DFT results

| compound | system | functional | remark | result |
|---|---|---|---|---|
| hydroxylated hexagonal La2O3(0001) (10.0 OH/nm²) | N atom (in C6H16N2Zr; bonded to 2 C and Zr; accepting an H bond from O; one of 2 alike) of the adsorbed product of the step O-H* + O-Zr(NEtMe)3* → (O)2Zr(NEtMe)2* + HNEtMe (earlier: Zr(NEtMe)4 binds at O-H and loses NEtMe as HNEtMe), coverage 0.83 per nm² | r²SCAN+rVV10 | one of several forms of this termination; the surface is metastable, as it has a lower form; the product may have lower forms | minimum bond distance r_min(N–C) 1.45 Å; maximum N–C bond length 1.46 Å; interatomic distance between bonded N and Zr atoms 2.21 Å; hydrogen-bond distance to the H of the donor O–H group 1.93 Å; perpendicular height above the outermost heavy atom of the adsorbate-free substrate 1.8 Å |
| (2×1)-reconstructed Ge(100) surface with each dimer atom capped by one H | N atom (in C6H18N3Ti; bonded to 2 C and Ti; one of 3 alike) of the adsorbed product of the step Ge-H* + Ti(NMe2)4 → Ge-Ti(NMe2)3* + HNMe2, coverage 0.78 per nm² | r²SCAN+rVV10 | the product may have lower forms | minimum bond distance r_min(N–C) 1.44 Å; maximum N–C bond length 1.45 Å; interatomic distance between bonded N and Ti atoms 1.88 Å; perpendicular height above the outermost heavy atom of the adsorbate-free substrate 3.8 Å |